Computed values

crystal  space group  case  method  remark  result  expt.
TiS2  P63/mmc  sheet, 4 layers  DFT-LDA  -  cleavage energy 0.35 J m⁻²  -
alpha-quartz silica  P3_121, No. 152  -  DFT (PBE)  -  formation energy from the elements -2.79 eV/atom  formation enthalpy -217 kcal/mol (α-quartz, 298 K)
α-PbO2-type SnO2  Pbcn  (001) surface, 7.9 Å film  DFT (r2SCAN)  -  mean nearest-neighbor separation 2.013 Å; separation of the film's two opposite outermost atomic planes 7.044 Å; shortest interatomic distance 1.967 Å  -
InAlBi2  R-3m, No. 166  (11-20) face, film 6.4 angstroms in thickness  rev-vdW-DF2  doubtful: it includes the strain energy of another functional's geometry  γ_surf 0.56 J m⁻²  -
zincblende magnesium selenide  -  (110) face, film 10.5 angstroms in thickness  DFT (PBEsol)  -  EA 3.53 eV  -
K2Bi2SnS6  P-31m, No. 162  -  HSE06@PBE  -  calculated band gap 1.74 eV  -
Mg4CdO5  Immm, No. 71  -  DFT (PBE)  -  atomic volume 10.5 Å³ per atom  -
Bi4I3Br  Cm, No. 8  -  PBE+D3+SOC  doubtful: the gap is so narrow that the bands may be crossed or inverted  calculated band gap 0.04 eV  -
NbSSe  -  ultrathin sheet  DFT (PBEsol)  doubtful  DOS near E_F (about ±0.4 eV) 0.685 states/eV per atom  -
Ta2O5  Cmmm  Hf substituting for Ta, 1 in 8  DFT (PBEsol)  -  lattice parameter a 3.862 Å; b 13.07 Å; c-axis lattice parameter 3.880 Å; doped-site bond distance d_avg, averaged over the 6 nearest neighbours 2.060 Å; change in average atomic volume 1.202 %  -
NbReSi  P31m, No. 157  germanium-on-silicon substitution (6-fold site), substitution level 1/9  DFT (PBE)  -  lattice parameter a 6.781 Å; c-axis lattice parameter 3.444 Å; doped-site bond distance d_avg, averaged over the 6 nearest neighbours 2.581 Å; change in average atomic volume 1.390 %  -
GeSb2STe3  R3m  sheet, 1 layer  DFT-LDA  doubtful  EA 5.01 eV  -